Computed values

Within MACE-MPA-0 (machine-learned potential), SnCSi2O8 (space group Pm) (remark: without LO-TO splitting) is found to have a maximum zone-center phonon frequency (no LO-TO splitting) of 1948 cm⁻¹.